First-principles data

K₃InBr₄(1 0 0) (I4/mmm, #139), thickness t = 9.8 Å
functional: HSE06
surface energy: 0.09 J/m2

Mn2ZrGe2 (I4/mmm), (100) surface, 5.6 Å film
functional: PET-OMat-S (machine-learned potential)
surface energy: 1.81 J/m2

Pd2AuZn (Fm-3m), (110) surface, 11.0 Å film
functional: WC
remark: doubtful: it includes the strain energy of another functional's geometry
surface energy: 1.55 J/m2

FeCo3Ge (Cmcm), (001) surface, 5.9 Å film
functional: optB88-vdW
remark: doubtful: it includes the strain energy of another functional's geometry
surface energy: 2.09 J/m2

ZrRh₈Sb₂(0 0 1) (Immm, #71), thickness t = 6.1 Å
functional: HSEsol
remark: doubtful: it includes the strain energy of another functional's geometry
surface energy: 2.14 J/m2

Ga₂Al₃O₈(1 0 0) (C2/m, #12), thickness t = 13.5 Å
functional: OFR2
remark: doubtful: it includes the strain energy of another functional's geometry
surface energy: 1.14 J/m2

Ag6Cu (R-3m), (11-20) surface, 7.1 Å film
functional: PET-MAD-S 1.6 (machine-learned potential)
surface energy: 1.14 J/m2

PtCu₂(101̄0) (P3̄m1, #164), thickness t = 4.6 Å
functional: PET-MAD-S 1.6 (machine-learned potential)
surface energy: 1.91 J/m2

Mg2YAu (Cmcm), (100) surface, 10.9 Å film
functional: HSE06
remark: doubtful: it includes the strain energy of another functional's geometry
surface energy: 1.08 J/m2

Hf₂Au₃Cu(1 1 0) (P4mm, #99), thickness t = 4.9 Å
functional: r²SCAN
surface energy: 1.24 J/m2

BaCoNiP₂(1 0 0) (I4̄m2, #119), thickness t = 5.7 Å
functional: HSE06
remark: doubtful: it includes the strain energy of another functional's geometry
surface energy: 0.84 J/m2

Mg2Zn2S3Te (Cm), (010) surface, 10.0 Å film
functional: GGA-PBEsol
surface energy: 0.39 J/m2

NpAs2 (P4/nmm), (100) surface, 5.9 Å film
functional: r²SCAN
remark: doubtful: it includes the strain energy of another functional's geometry
surface energy: 1.27 J/m2

Ga₃Al₂PAs₄(0 1 0) (Cm, #8), thickness t = 8.0 Å
functional: r²SCAN
surface energy: 0.80 J/m2

Ir3ZnGa2 (P4/mmm), (110) surface, 6.4 Å film
functional: PET-MAD-S 1.6 (machine-learned potential)
surface energy: 1.89 J/m2

Ca₃PdIn₃Sn₂(101̄0) (P6̄2m, #189), thickness t = 13.1 Å
functional: rev-vdW-DF2
remark: doubtful: it includes the strain energy of another functional's geometry
surface energy: 0.77 J/m2